According to r²SCAN with half a core hole, an O atom (neighbours Ga at 1.81 Å (which has 4 O), Zn at 1.83 Å (3 O), Zn at 1.96 Å (4 O); 2.87 Å from the defect) at an O vacancy (charge +2; the missing O was bonded to 1 In, 1 Ga and 1 Zn; nearest metals Zn at 2.4 Å, Ga at 2.8 Å, In at 2.9 Å, Ga at 3.1 Å and Ga at 3.2 Å) in amorphous mixed oxide of indium, gallium and zinc in the atomic proportions 1:2:1 (remark: such values missed their lab check; a learned potential made the glass) has a chemical shift of the O K absorption edge onset vs. the same atom with the defect absent of -0.68 eV and an O K-edge absorption centroid shift relative to the same atom without the defect of -0.15 eV. According to r²SCAN with half a core hole, an O atom (of a hydroxyl; neighbours Zn at 2.01 Å (which has 4 O), Zn at 2.02 Å (4 O), Zn at 2.04 Å (4 O); H at 0.979 Å; 0.98 Å from the defect) at interstitial H (charge +1; as a hydroxyl; nearest metals Zn at 2.5 Å, Zn at 2.5 Å, In at 2.7 Å, Zn at 2.7 Å and In at 3.0 Å) in amorphous mixed oxide of indium, gallium and zinc in the atomic proportions 2:1:3 (remark: such values missed their lab check; a learned potential made the glass) has a chemical shift of the O K absorption edge onset vs. the same atom with the defect absent of 2.87 eV and an O K-edge absorption centroid shift relative to the same atom without the defect of 1.60 eV. At the LAK with a full core hole on r²SCAN geometries level, an O atom (neighbours Ga at 1.84 Å (which has 4 O), Ga at 1.85 Å (4 O), Zn at 1.93 Å (4 O); 3.76 Å from the defect) at an O vacancy (charge +2; the missing O was bonded to 2 Ga and 1 Zn; nearest metals Ga at 1.9 Å, Zn at 2.0 Å, Ga at 2.7 Å, Ga at 3.3 Å and Zn at 3.4 Å) in amorphous Ga-Zn mixed oxide with a molar Ga-to-Zn ratio of 1:1 (remark: such values missed their lab check; a learned potential made the glass) shows a chemical shift of the O K absorption edge onset vs. the same atom with the defect absent of -0.35 eV and an O K-edge absorption centroid shift relative to the same atom without the defect of 0.41 eV. According to r²SCAN with a full core hole, an O atom (neighbours Ga at 1.88 Å (which has 4 O), Ga at 2.00 Å (5 O), In at 2.18 Å (5 O), In at 2.28 Å (5 O); 2.24 Å from the defect) at an O vacancy (charge 0; the missing O was bonded to 3 In; nearest metals In at 1.7 Å, In at 2.1 Å, In at 2.4 Å, Ga at 2.9 Å and Ga at 3.5 Å) in amorphous InGaZnO4 (cooled at 3 K/ps) (remark: such values missed their lab check; a learned potential made the glass) has a chemical shift of the O K absorption edge onset vs. the same atom with the defect absent of -0.63 eV and an O K-edge absorption centroid shift relative to the same atom without the defect of -0.37 eV. At the LAK with a full core hole on r²SCAN geometries level, an O atom (of a hydroxyl; neighbours Zn at 1.99 Å (which has 4 O), Zn at 2.01 Å (4 O), Zn at 2.04 Å (4 O); H at 0.971 Å; 0.97 Å from the defect) at interstitial H (charge +1; as a hydroxyl; nearest metals Zn at 2.5 Å, Zn at 2.5 Å, Zn at 2.6 Å, Ga at 3.1 Å and In at 3.6 Å) in amorphous mixed oxide of indium, gallium and zinc in the atomic proportions 1:3:6 (remark: such values missed their lab check; a learned potential made the glass; includes a lasting rearrangement of the glass) shows a chemical shift of the O K absorption edge onset vs. the same atom with the defect absent of 2.00 eV and an O K-edge absorption centroid shift relative to the same atom without the defect of 0.60 eV. According to LAK with a full core hole on r²SCAN geometries, an O atom (neighbours Ga at 1.92 Å (which has 4 O), Ga at 1.93 Å (6 O), In at 2.23 Å (4 O), In at 2.62 Å (7 O); 2.34 Å from the defect) at an O vacancy (charge 0; the missing O was bonded to 2 In and 1 Ga; nearest metals In at 1.5 Å, In at 1.8 Å, Ga at 1.9 Å, Ga at 3.5 Å and In at 3.6 Å) in amorphous In-Ga mixed oxide with a molar In-to-Ga ratio of 2:1 (remark: such values missed their lab check; a learned potential made the glass) has a chemical shift of the O K absorption edge onset vs. the same atom with the defect absent of -0.19 eV and an O K-edge absorption centroid shift relative to the same atom without the defect of -0.33 eV. At the LAK with a full core hole on r²SCAN geometries level, the O atom (of those within 4 Å) whose 1s level changes most at an O vacancy (charge 0) in amorphous In-Ga oxide (In:Ga = 3:1) (remark: such values missed their lab check; a learned potential made the glass; some sites may ionize in a larger cell; some sites aren't minima in HSE06; some sites include a lasting rearrangement of the glass) shows a ΔE_onset at the O K absorption edge (same atom, with defect minus without), mean over the 10 sites with 2 In + 1 Ga coordination of -0.32 eV, a ΔE_onset at the O K absorption edge (same atom, with defect minus without), mean over the 3 sites with 2 In + 2 Ga coordination of -0.54 eV, a ΔE_onset at the O K absorption edge (same atom, with defect minus without), mean over the 3 sites with 3 In + 1 Ga coordination of -0.08 eV, a per-atom defect-induced shift of the O K-edge onset, averaged over the 5 O sites coordinated by 4 In of -0.43 eV and a ΔE_onset at the O K absorption edge (same atom, with defect minus without), mean over the 3 sites with 1 In + 2 Ga coordination of -0.13 eV. According to r²SCAN with half a core hole, an O atom (neighbours Ga at 1.82 Å (which has 4 O), In at 2.17 Å (6 O), Ga at 2.24 Å (5 O); 3.92 Å from the defect) at an O vacancy (charge +2; the missing O was bonded to 2 Ga and 1 Zn; nearest metals Ga at 2.2 Å, Zn at 2.5 Å, Ga at 2.9 Å, Ga at 3.0 Å and Ga at 3.2 Å) in amorphous mixed oxide of indium, gallium and zinc in the atomic proportions 1:4:1 (remark: such values missed their lab check; a learned potential made the glass; includes a lasting rearrangement of the glass) has a chemical shift of the O K absorption edge onset vs. the same atom with the defect absent of -1.32 eV and an O K-edge absorption centroid shift relative to the same atom without the defect of -0.30 eV. According to r²SCAN with a full core hole, an O atom (of a hydroxyl; neighbours Zn at 2.04 Å (which has 4 O), Zn at 2.13 Å (4 O), Zn at 2.17 Å (5 O); H at 0.975 Å; 0.97 Å from the defect) at interstitial H (charge +1; as a hydroxyl; nearest metals Zn at 2.4 Å, Zn at 2.4 Å, Zn at 2.5 Å, Zn at 2.8 Å and Zn at 2.8 Å) in amorphous In-Zn oxide (In:Zn = 1:5) (remark: such values missed their lab check; a learned potential made the glass) has a chemical shift of the O K absorption edge onset vs. the same atom with the defect absent of 1.85 eV and an O K-edge absorption centroid shift relative to the same atom without the defect of 0.57 eV. At the r²SCAN with half a core hole level, an O atom (of a hydroxyl; neighbours Ga at 1.91 Å (which has 4 O), In at 2.29 Å (6 O), In at 2.33 Å (6 O); H at 0.991 Å; 0.99 Å from the defect) at interstitial H (charge +1; as a hydroxyl; nearest metals Ga at 2.4 Å, Ga at 2.5 Å, In at 2.5 Å, Ga at 2.6 Å and In at 2.8 Å) in amorphous In-Ga mixed oxide with a molar In-to-Ga ratio of 1:2 (remark: such values missed their lab check; a learned potential made the glass) shows a chemical shift of the O K absorption edge onset vs. the same atom with the defect absent of 2.16 eV and an O K-edge absorption centroid shift relative to the same atom without the defect of 1.34 eV. According to r²SCAN with half a core hole, an O atom (neighbours Ga at 1.82 Å (which has 4 O), Zn at 1.93 Å (4 O), Zn at 1.96 Å (3 O); 2.5 Å from the defect) at an O vacancy (charge 0; the missing O was bonded to 1 Ga and 3 Zn; nearest metals Zn at 1.5 Å, Zn at 1.6 Å, Zn at 1.6 Å, Ga at 2.6 Å and Zn at 3.2 Å) in amorphous Ga-Zn oxide (Ga:Zn = 1:5) (remark: such values missed their lab check; a learned potential made the glass) has a chemical shift of the O K absorption edge onset vs. the same atom with the defect absent of -0.71 eV and an O K-edge absorption centroid shift relative to the same atom without the defect of -0.05 eV. According to LAK with a full core hole on r²SCAN geometries, an O atom (neighbours Ga at 1.83 Å (which has 4 O), Ga at 1.95 Å (5 O), Zn at 2.14 Å (4 O), Zn at 2.37 Å (5 O); 2.97 Å from the defect) at an O vacancy (charge +2; the missing O was bonded to 2 Ga and 1 Zn; nearest metals Zn at 2.8 Å, Ga at 2.9 Å, Ga at 3.0 Å, Zn at 3.0 Å and Ga at 3.3 Å) in amorphous Ga-Zn mixed oxide with a molar Ga-to-Zn ratio of 1:2 (remark: such values missed their lab check; a learned potential made the glass; includes a lasting rearrangement of the glass) has a chemical shift of the O K absorption edge onset vs. the same atom with the defect absent of 0.20 eV and an O K-edge absorption centroid shift relative to the same atom without the defect of -0.19 eV. At the LAK with a full core hole on r²SCAN geometries level, an O atom (neighbours Ga at 1.91 Å (which has 4 O), Ga at 1.92 Å (4 O), Ga at 1.95 Å (5 O); 1.63 Å from the defect) at an O vacancy (charge +2; the missing O was bonded to 2 Ga and 1 Zn; nearest metals Ga at 1.8 Å, Zn at 2.4 Å, Ga at 2.5 Å, Ga at 3.2 Å and Ga at 3.5 Å) in amorphous Ga-Zn oxide (Ga:Zn = 5:1) (remark: such values missed their lab check; a learned potential made the glass) shows a chemical shift of the O K absorption edge onset vs. the same atom with the defect absent of -0.28 eV and an O K-edge absorption centroid shift relative to the same atom without the defect of -0.08 eV.